Computed values

MoGaAs (space group I4mm) | RPBE | density of states N(E) averaged over approximately EF ± 0.2 eV: 0.217 states/eV per atom | average vF: 3.580 10⁵ m/s
LaYNb₂O₈ (space group C2), molybdenum substituting for niobium (site 2 of 2), 1 in 4 | HSE06+D3(BJ)-ATM | calculated largest gap near EF: 2.270 eV | calculated HOMO-LUMO gap: 1.842 eV | net μ_spin per cell: 1 μB | maximum local spin moment: 0.463 μB
Sc₃InGa₂N₆ (space group Cm), neutral indium antisite on the scandium site (site 2 of 3), 24-atom cell, from the pure elements | PBEsol | formation energy: 4.7 eV
CaMg₂Bi₂ (0001) (space group P3̄m1), 15.2 Å film | HSE06@PBE | calculated VBM–CBM gap: 1.2 eV